DFT results

formula & system & method & remark & position of the +1/0 charge transition level relative to the valence-band maximum of 4H-SiC [eV] \\
\hline
O vacancy near the polar 4H-SiC/SiO₂ interfaces (model 3) & 5.3 Å into the amorphous SiO2 from interface 1, the Si face, (0001), of 4H-SiC against SiO2, at a site bonded to 2 Si & TASK & one site in one model; one charge is only metastable; the same calculation in HSE06 missed its lab check & -0.36 \\